Calculated properties

* AlTaO<sub>4</sub> (aluminium tantalate) [C2/m]: HSEsol magnetic moment 0.0 μB/atom
* K2PbO2 [P-1]: DFT-r2SCAN formation energy -1.4 eV/atom
* Co2TaTe2 [Pnma]: r²SCAN+rVV10 barrier to sliding 1.73 meV/Å², barrier to sliding, at the harder gap if there are two 1.73 meV/Å²
* BiLa<sub>3</sub>O<sub>7</sub> [Cmcm], V<sub>O</sub>: r²SCAN, against HSE06's band edges defect's donor level, below the conduction-band bottom 1.23 eV, defect's deepest level, from the nearer band edge 1.23 eV
* CoTiO<sub>3</sub> (cobalt metatitanate) [R3c]: DFT-r2SCAN mean surface energy of the equilibrium shape 1.36 J/m², flatness of the equilibrium shape 1
* Fe3B2 [P4/mbm], (201) surface: RPBE adsorption energy of H by RPBE -0.30 eV, adsorption energy of CH3 by RPBE 0.45 eV, adsorption energy of H less that of CH3 by RPBE -0.74 eV
* M'-yttrium orthotantalate: DFT-r2SCAN electronic permittivity by r2SCAN 4.32
* PdCrTi<sub>2</sub> [Fm-3m]: DFT-r2SCAN formation energy -0.2 eV/atom
* Tb2Pd5Ge2 [P4/mmm], (001) surface: DFT-r2SCAN work function 3.2 eV
* VBiCa<sub>2</sub>O<sub>6</sub> [Cmc2<sub>1</sub>]: r²SCAN+rVV10 magnetic moment 0.0 μB/atom
* Mg<sub>2</sub>CaSb<sub>2</sub> [P-3m1]: r²SCANh magnetic moment 0.0 μB/atom
* CdZn4Te5 [P3m1]: DD-RSH-CAM with spin-orbit coupling calculated band gap 2.0 eV
* Cd<sub>4</sub>CaTe<sub>5</sub>(11-22) surface [P3m1]: r²SCAN+rVV10 (remark: perhaps lowered by a distortion) surface energy 0.4 J/m2
* C15 Al<sub>2</sub>Sc [Fd-3m]: DFT-r2SCAN volume 18 Å³/atom
* ε-silver vanadium oxide(40-1) surface [C2/m]: DFT-r2SCAN surface energy 0.4 J/m2
* InCu<sub>4</sub>Mg(211) surface [F-43m]: DFT-PBEsol surface energy 1.5 J/m2
* AlW<sub>2</sub>B<sub>2</sub>(010) surface [Cmmm], slab: large: DFT-r2SCAN adsorption energy of H2O by r2SCAN -0.69 eV
* TaTi<sub>3</sub>C<sub>2</sub> [R-3m]: r²SCAN+rVV10 formation energy -0.7 eV/atom
* GdDy3Ni4 [Pm]: DFT-r2SCAN formation energy -0.4 eV/atom
* Al<sub>2</sub>Nb<sub>3</sub>(201) surface [P4/mbm]: DFT-r2SCAN work function 4.5 eV
* HfMo<sub>2</sub>O<sub>8</sub> (hafnium molybdate) [P-31m], NSP calculation: r²SCAN+rVV10 formation energy -2.6 eV/atom
* ordered GeTe<sub>0.5</sub>Se<sub>0.5</sub> [Pm], V<sub>Te</sub><sup>×</sup>: r²SCAN+rVV10 change of the net moment by a vacancy 0.00 μB
* ReTa<sub>15</sub>Ag<sub>16</sub>O<sub>48</sub> [R-3]: DFT-r2SCAN bulk modulus 193 GPa
* Ga<sub>2</sub>MgTe<sub>4</sub>(110) surface [I-4]: r²SCAN+rVV10 (remark: may be polar) surface energy 0.6 J/m2